DFT results

ω-Zr [#191], dilute solid solution of cobalt / DFT (r2SCAN) (remark: it replaces Zr) / dissolution energy from the elemental solute: 0.70 eV / solution energy referenced to the solute chemical potential at saturation: 1.34 eV / volume change: -9.7 Å³ per solute atom / magnetic moment of the solute atom: 1.7 Bohr magnetons